When a (001)-oriented surface of NiNbO4 (nickel niobium oxide) in C2/m (18.4 Å film) is calculated with r²SCAN, the average DOS within approximately ±0.2 eV of the Fermi level is 0.150 states/eV per atom, the spin polarization near the Fermi level is 95.31 % and the highest spin moment of any atom is 1.174 μ_B.
When the Co-Ni-Cu compound CoNi2Cu in P4/mmm is calculated with PET-OMat-S (machine-learned potential), the G_Hill is 83.46 GPa, the polycrystalline Young's modulus (Hill) is 217.1 GPa, the single-crystal elastic constant C11 is 321.1 GPa, the single-crystal elastic constant C12 is 74.72 GPa, the single-crystal elastic constant C13 is 148.3 GPa and the single-crystal elastic constant C33 is 245.5 GPa.
When Ti2TaVO8 in Imm2 is calculated with HSE06, the cell volume per atom is 11 A^3/atom.
When a (10-11) film of VB2 (about 8 Å thick) is calculated with mBEEF, the calculated E_g is 0.0 eV.
We ran MACE-MPA-0 (machine-learned potential) on a neutral missing boron atom (v_B) in YNi5B2 (yttrium nickel boride) in Immm (32-atom cell, from the pure elements) and found that its ΔE_f is 1.6 eV.
We ran r²SCAN on calcium substituting for gallium (Ca_Ga) (site 2 of 2) in SrGa4O7 (strontium gallium oxide) in C2/c (1 in 8) and found that its calculated largest spacing between adjacent energy levels near the Fermi level is 2.817 eV and its calculated HOMO-LUMO gap is 0.246 eV.
When cadmium substituting for gallium (Cd_Ga) (site 3 of 4) in Ga6PSb5 in Pmm2 (1 in 24) is calculated with r2SCAN+SOC (remark: doubtful: it includes the strain energy of another functional's geometry), the ΔE_sub is 0.6 eV.
We ran HSE12s on ScAgTe2 (scandium silver telluride) in P2/m and found that its calculated E_g is 1.2 eV.
When copper substituting for nickel (Cu_Ni) (site 1 of 2) in Ru-Pt-Ni-Al compound RuPtNi2Al4 in P4/mmm (1 in 8) is calculated with PET-OMat-S (machine-learned potential), the ΔE_sub is 0.8 eV.
We ran SOGGA on CaTaNO2 in I4/mcm and found that its electron band mass is 0.33 m_e.
When Mn2Pd3Ag5Au in Cm is calculated with HSE06, the calculated E_g is 0.0 eV.
We ran SevenNet-l3i5 (machine-learned potential) on Zr4Co3RuSi4 (zirconium cobalt ruthenium silicide) in P-1 and found that its G_Hill is 67.64 GPa, its polycrystalline Young's modulus (Hill) is 180.6 GPa, its ω_max(Γ) of the simulation cell is 388.7 cm^-1, its mixing energy relative to ZrCoSi and ZrRuSi in the Cmcm structure is -9.673 meV/atom, its Poisson's ratio (Voigt–Reuss–Hill average) is 0.335 and its longitudinal sound velocity v_l (polycrystalline) is 6.313 km s⁻¹.
When Y2Ga2I5Cl3 in P1 is calculated with rVV10, the hole eff. mass (directional harmonic avg.) is 0.682 m_e, the G_Hill is 6.33 GPa, the polycrystalline Young's modulus (Hill) is 16.39 GPa, the ω_max(Γ) of the simulation cell is 266.0 cm^-1, the mixing energy relative to YGaI4 and YGaCl4 in the C2/m structure is 10.73 meV/atom and the Poisson's ratio (Voigt–Reuss–Hill average) is 0.295.
We ran MACE-MPA-0 (machine-learned potential) on the Sr-Ag-Au-Ga compound SrAg2AuGa4 in I4/mmm and found that its cell volume per atom is 22 A^3/atom.
When zinc substituting for copper (Zn_Cu) in RbK3Cu2As2 (rubidium potassium copper arsenide) in Pm (1 in 8) is calculated with r²SCAN (remark: doubtful), the ΔE_sub is 0.5 eV.
When bismuth substituting for sulfur (Bi_S) in Cd3STe2 in P3m1 (1 in 4) is calculated with LDA (remark: doubtful), the M_tot per cell is 0.001 μ_B and the highest spin moment of any atom is 0.000 μ_B.